Simulation summary

With r2SCAN, we obtain for an O atom (neighbours Ga at 1.83 Å (which has 4 O), Ga at 1.91 Å (5 O), Ga at 2.05 Å (5 O); 2.73 Å from the defect) at an O vacancy holding one H (charge 0; as H on metal; the missing O was bonded to 4 Ga; nearest metals Ga at 1.7 Å, Ga at 2.2 Å, Ga at 2.2 Å, Ga at 2.3 Å and Ga at 3.4 Å) in amorphous Ga2O3 (remark: not checked against measurements; a learned potential made the glass; this form is never the stable one in HSE06) an isotropic ¹⁷O hyperfine coupling of -96.0 MHz, a principal ¹⁷O hyperfine value (smallest in size) of -88.0 MHz, a principal ¹⁷O hyperfine value (middle in size) of -88.0 MHz and a principal ¹⁷O hyperfine value (largest in size) of -113 MHz. With LAK on r2SCAN geometries, we obtain for an O atom (neighbours Ga at 1.83 Å (which has 4 O), Zn at 1.98 Å (5 O), In at 2.12 Å (5 O); 3.23 Å from the defect) at an O vacancy holding one H (charge 0; as H on metal; the missing O was bonded to 1 In, 1 Ga and 1 Zn; nearest metals In at 1.9 Å, Ga at 1.9 Å, Zn at 2.3 Å, Ga at 3.5 Å and Ga at 3.7 Å) in In-Ga-Zn oxide (amorphous, 1:4:1 metal atomic ratio) (remark: not checked against measurements; a learned potential made the glass; it may ionize in a larger cell; this form is never the stable one in HSE06) an isotropic ¹⁷O hyperfine coupling of -62.6 MHz, a principal ¹⁷O hyperfine value (smallest in size) of -56.1 MHz, a principal ¹⁷O hyperfine value (middle in size) of -56.4 MHz and a principal ¹⁷O hyperfine value (largest in size) of -75.3 MHz. With LAK on r2SCAN geometries, we obtain for an O atom (neighbours Ga at 1.82 Å (which has 3 O), Zn at 1.96 Å (4 O), In at 2.02 Å (4 O); 2.8 Å from the defect) at an O vacancy with one H 2.2 Å away (charge 0; as H on metal; the missing O was bonded to 2 Ga and 1 Zn; the metals nearest to the vacant site are Ga at 1.9 Å, Zn at 2.5 Å, Ga at 2.7 Å, Zn at 3.1 Å and Zn at 3.2 Å) in In-Ga-Zn oxide (amorphous, 1:1:2 metal atomic ratio) (remark: not checked against measurements; a learned potential made the glass; this form is never the stable one in HSE06) an isotropic ¹⁷O hyperfine coupling of -45.3 MHz, a principal ¹⁷O hyperfine value (smallest in size) of -34.6 MHz, a principal ¹⁷O hyperfine value (middle in size) of -35.5 MHz and a principal ¹⁷O hyperfine value (largest in size) of -65.9 MHz. With LAK on r2SCAN geometries, we obtain for an O atom (neighbours In at 2.09 Å (which has 4 O), In at 2.10 Å (5 O), In at 2.14 Å (6 O); 2.94 Å from the defect) at an O vacancy with one H 3.3 Å away (charge 0; as H on metal; the missing O was bonded to 1 Ga and 3 Zn; the metals nearest to the vacant site are Ga at 1.7 Å, In at 1.9 Å, Zn at 2.2 Å, Ga at 3.3 Å and In at 3.8 Å) in In-Ga-Zn oxide (amorphous, 3:2:1 metal atomic ratio) (remark: not checked against measurements; a learned potential made the glass; this form is never the stable one in HSE06) an isotropic ¹⁷O hyperfine coupling of -68.2 MHz, a principal ¹⁷O hyperfine value (smallest in size) of -56.0 MHz, a principal ¹⁷O hyperfine value (middle in size) of -56.4 MHz and a principal ¹⁷O hyperfine value (largest in size) of -92.1 MHz. With HSE06 on r2SCAN geometries, we obtain for an O atom (neighbours Ga at 1.86 Å (which has 5 O), Ga at 1.91 Å (4 O), Ga at 1.97 Å (6 O); 2.93 Å from the defect) at an O vacancy with one H 3.3 Å away (charge 0; as H on metal; the missing O was bonded to 3 Ga; the metals nearest to the vacant site are Ga at 1.4 Å, Ga at 1.8 Å, Ga at 2.2 Å, Ga at 3.2 Å and Ga at 3.6 Å) in amorphous In-Ga oxide (In:Ga = 1:5) (remark: not checked against measurements; a learned potential made the glass; this form is never the stable one in HSE06) an isotropic ¹⁷O hyperfine coupling of -40.1 MHz, a principal ¹⁷O hyperfine value (smallest in size) of -27.1 MHz, a principal ¹⁷O hyperfine value (middle in size) of -27.4 MHz and a principal ¹⁷O hyperfine value (largest in size) of -65.9 MHz. With LAK on r2SCAN geometries, we obtain for an O atom (neighbours Ga at 1.87 Å (which has 3 O), In at 2.04 Å (5 O), In at 2.27 Å (5 O), Zn at 2.31 Å (4 O); 2.82 Å from the defect) at an O vacancy holding one H (charge 0; as H on metal; the missing O was bonded to 3 In and 1 Zn; nearest metals Zn at 1.8 Å, In at 2.2 Å, In at 2.4 Å, In at 2.6 Å and Zn at 3.0 Å) in amorphous InGaZnO4 (remark: not checked against measurements; a learned potential made the glass; it may ionize in a larger cell; this form is never the stable one in HSE06) an isotropic ¹⁷O hyperfine coupling of -82.0 MHz, a principal ¹⁷O hyperfine value (smallest in size) of -68.0 MHz, a principal ¹⁷O hyperfine value (middle in size) of -68.0 MHz and a principal ¹⁷O hyperfine value (largest in size) of -108 MHz. With LAK on r2SCAN geometries, we obtain for an O atom (neighbours Ga at 1.90 Å (which has 3 O), Ga at 2.02 Å (5 O), Ga at 2.04 Å (4 O), Zn at 2.06 Å (4 O); 3.06 Å from the defect) at an O vacancy holding one H (charge 0; as H on metal; the missing O was bonded to 1 Ga and 3 Zn; nearest metals Zn at 1.8 Å, Zn at 2.0 Å, Ga at 2.2 Å, Zn at 2.5 Å and Zn at 3.2 Å) in amorphous In-Ga-Zn oxide (In:Ga:Zn = 1:3:6) (remark: not checked against measurements; a learned potential made the glass; this form is never the stable one in HSE06) an isotropic ¹⁷O hyperfine coupling of -70.7 MHz, a principal ¹⁷O hyperfine value (smallest in size) of -61.2 MHz, a principal ¹⁷O hyperfine value (middle in size) of -61.2 MHz and a principal ¹⁷O hyperfine value (largest in size) of -89.8 MHz. Calculations on an O atom (neighbours Zn at 1.85 Å (which has 3 O), In at 2.06 Å (4 O), In at 2.10 Å (6 O); 3.24 Å from the defect) at an O vacancy with one H 6.0 Å away (charge 0; as H on metal; the missing O was bonded to 1 In and 2 Ga; the metals nearest to the vacant site are In at 2.0 Å, Zn at 2.2 Å, Ga at 2.5 Å, Ga at 3.0 Å and In at 3.1 Å) in In-Ga-Zn oxide (amorphous, 2:3:1 metal atomic ratio) with HSE06 on r2SCAN geometries (remark: not checked against measurements; a learned potential made the glass; this form is never the stable one in HSE06) yield an isotropic ¹⁷O hyperfine coupling of -66.3 MHz, a principal ¹⁷O hyperfine value (smallest in size) of -55.6 MHz, a principal ¹⁷O hyperfine value (middle in size) of -56.1 MHz and a principal ¹⁷O hyperfine value (largest in size) of -87.1 MHz. Calculations on an O atom (neighbours Ga at 1.83 Å (which has 4 O), Ga at 1.83 Å (3 O), Zn at 1.97 Å (4 O); 2.88 Å from the defect) at an O vacancy (charge +1; the missing O was bonded to 2 Ga and 1 Zn; nearest metals Ga at 1.9 Å, Zn at 2.5 Å, Zn at 2.9 Å, Ga at 3.2 Å and Ga at 3.5 Å) in amorphous Ga-Zn oxide (Ga:Zn = 2:1) with LAK on r2SCAN geometries (remark: not checked against measurements; a learned potential made the glass; this form is never the stable one in HSE06) yield an isotropic ¹⁷O hyperfine coupling of -76.0 MHz, a principal ¹⁷O hyperfine value (smallest in size) of -62.0 MHz, a principal ¹⁷O hyperfine value (middle in size) of -63.0 MHz and a principal ¹⁷O hyperfine value (largest in size) of -104 MHz. With LAK on r2SCAN geometries, we obtain for an O atom (neighbours Zn at 2.05 Å (which has 4 O), In at 2.15 Å (6 O), In at 2.20 Å (5 O), In at 2.31 Å (5 O); 3.27 Å from the defect) at an O vacancy holding one H (charge 0; as H on metal; the missing O was bonded to 1 In, 1 Ga and 2 Zn; nearest metals Ga at 1.6 Å, In at 2.0 Å, Zn at 2.6 Å, Zn at 2.7 Å and Zn at 2.7 Å) in In-Ga-Zn oxide (amorphous, 5:1:6 metal atomic ratio) (remark: not checked against measurements; a learned potential made the glass; it may ionize in a larger cell; this form is never the stable one in HSE06) an isotropic ¹⁷O hyperfine coupling of -58.0 MHz, a principal ¹⁷O hyperfine value (smallest in size) of -48.3 MHz, a principal ¹⁷O hyperfine value (middle in size) of -48.5 MHz and a principal ¹⁷O hyperfine value (largest in size) of -77.2 MHz. Calculations on an O atom (neighbours Zn at 1.91 Å (which has 4 O), Zn at 1.96 Å (4 O), In at 2.07 Å (4 O); 4.51 Å from the defect) at an O vacancy holding one H (charge 0; as H on metal; the missing O was bonded to 2 In and 2 Zn; nearest metals In at 2.0 Å, Zn at 2.1 Å, Zn at 2.3 Å, In at 2.6 Å and Zn at 2.7 Å) in amorphous InZnO_x (In/Zn = 1/3) with LAK on r2SCAN geometries (remark: not checked against measurements; a learned potential made the glass; it may ionize in a larger cell; this form is never the stable one in HSE06) yield an isotropic ¹⁷O hyperfine coupling of -53.6 MHz, a principal ¹⁷O hyperfine value (smallest in size) of -42.1 MHz, a principal ¹⁷O hyperfine value (middle in size) of -42.7 MHz and a principal ¹⁷O hyperfine value (largest in size) of -76.0 MHz. Calculations on an O atom (neighbours Ga at 1.93 Å (which has 4 O), Zn at 1.99 Å (4 O), Ga at 2.06 Å (3 O), Ga at 2.19 Å (5 O); 3.43 Å from the defect) at an O vacancy holding one H (charge 0; as H on metal; the missing O was bonded to 2 Ga and 1 Zn; nearest metals Ga at 1.8 Å, Ga at 1.8 Å, Ga at 3.5 Å, Zn at 3.6 Å and Zn at 3.6 Å) in amorphous GaZnO_x (Ga/Zn = 1/1) with LAK on r2SCAN geometries (remark: not checked against measurements; a learned potential made the glass; this form is never the stable one in HSE06) yield an isotropic ¹⁷O hyperfine coupling of -110 MHz, a principal ¹⁷O hyperfine value (smallest in size) of -96.0 MHz, a principal ¹⁷O hyperfine value (middle in size) of -96.0 MHz and a principal ¹⁷O hyperfine value (largest in size) of -138 MHz.